Computed values

| Formula | Space group | System | Theory | Remark | Result |
|---|---|---|---|---|---|
| YbNiAl | No. 189 | (10-10) surface plane, 11.4 Å thick layer | r²SCAN+rVV10 | doubtful: it includes the strain energy of another functional's geometry | surface energy per unit area 1.59 J/m² |
| PtSSe | No. 156 | neutral S antisite on the Se site (S_Se) (site 2 of 4), relative to the pure elements, supercell of 36 atoms | rev-vdW-DF2 | - | energy of formation -0.21 eV |
| SrCuGe | P-6m2 | neutral Cu vacancy, 24-atom cell, from the pure elements | hybrid DFT (HSE06) | doubtful: it includes the strain energy of another functional's geometry | energy of formation 1.01 eV |
| SrH4O2Cl2 | No. 15 | Se at the Cl position (Se_Cl), substitution level 1/8 | rVV10 | - | substitution energy 3.41 eV |
| RbCrCl3 | No. 15 | (100) surface plane, 12.0 Å thick layer | DFT (PBEsol) | not the ground state | net magnetic moment μ 0.80 μ_B/atom |
| BaRuZnP | No. 129 | (100) surface plane, 7.9 Å thick layer | optB88-vdW | - | work function 3.01 eV |
| Al7P2As5 | No. 44 | neutral P antisite on the As site (P_As) (site 1 of 3), 28 atoms/cell | DD-RSH-CAM | - | calculated largest energy gap near the Fermi level 2.164 eV; calculated occupied-unoccupied gap 2.164 eV |
| SrLaRu2Ge2 | P4mm | neutral Ru-on-La antisite, 24-atom cell | DFT (r2SCAN) | - | density of electronic states g(E) within roughly 0.4 eV on either side of the Fermi level 0.703 states/eV per atom |
| FeNb2O6 | C2/m | (001) surface, 17.9 Å film | DFT (PBEsol) | - | work function 3.43 eV |
| Na3POS3 | Cmc21 | neutral H interstitial, 32-atom cell | DFT (PBEsol) | - | calculated largest energy gap near the Fermi level 1.687 eV; calculated occupied-unoccupied gap 0.311 eV |
| Ba6Mg2In | No. 69 | neutral Ba vacancy (V_Ba) (next to 9 Ba, 1 In and 3 Mg), relative to the pure elements, supercell of 27 atoms | DFT (LDA) | doubtful: it includes the strain energy of another functional's geometry | energy of formation 2.06 eV |
| Zr2Mo2C3 | No. 160 | - | DFT (PBEsol) | - | atomic volume 12.5 Å³ per atom |
| PtSbSe | Pmn21 | (010) surface, 10.3 Å film | hybrid DFT (HSE06) | - | density of electronic states g(E) within roughly 0.2 eV on either side of the Fermi level 0.609 states/eV per atom |
| ordered In0.6Ga0.4Te | No. 139 | (110) surface plane, 12.1 Å thick layer | DFT (PBEsol) | - | work function 4.46 eV |
| Sc5Rh2Au | Fmmm | neutral Au vacancy, 32-atom cell, from the pure elements | DFT (r2SCAN) | - | energy of formation 2.94 eV |
| Ga4N3As | No. 8 | (010) surface plane, 8.4 Å thick layer | hybrid DFT (HSE06) | - | calculated band-gap energy 1.50 eV |
| MgSnAt4 | No. 12 | free-standing 2D crystal, N = 2 layers | HSE06+D3 | - | ionization energy 5.56 eV |
| In4P2AsSb | No. 8 | Si at the P position (Si_P) (site 3 of 4), substitution level 1/8 | DFT (r2SCAN) | - | a-axis length 28.50 angstrom; lattice parameter b 4.293 angstrom; c lattice constant 7.540 angstrom; mean distance between the dopant and its 4 nearest neighbours 2.569 angstrom; volume change per atom 0.391 % |
| SrAgAl2Si | No. 44 | (010) surface plane, 10.9 Å thick layer | HSE12s | - | density of electronic states g(E) within roughly 0.2 eV on either side of the Fermi level 0.330 states/eV per atom |
| Rh4Cu5 | I4/mmm | neutral Cu vacancy (next to 4 Cu and 8 Rh), 27-atom cell, Rh-rich | PET-OMat-S (machine-learned potential) | - | energy of formation 1.47 eV |
| dreyerite (bismuth vanadate) | - | Hf at the Bi position (Hf_Bi), substitution level 1/6 | DFT (r2SCAN) | doubtful | substitution energy -5.05 eV |
| Ru2CoNi3 | P3m1 | (11-20) surface, 6.5 Å film | DFT (r2SCAN) | doubtful | work function 4.40 eV |
| Mg6In8Ga | No. 148 | - | DFT (r2SCAN) | - | atomic volume 24.0 Å³ per atom |
| Al2GeO5 | No. 63 | (001) surface plane, 4.7 Å thick layer | vdW-DF3-opt2 | - | electron affinity χ 3.53 eV |